Compound  Symmetry  Method  Energy of formation [eV/atom]
Zn8Ge3Si4CP16  I-4, no. 82  r²SCANh  -0.27
Mg2VO4  I41/amd, no. 141  r²SCAN+U  -2.79
Ag16ScB15Se32  I-4, no. 82  r²SCANh  -0.21
HfVGe  I4/mmm, no. 139  r2SCAN  -0.69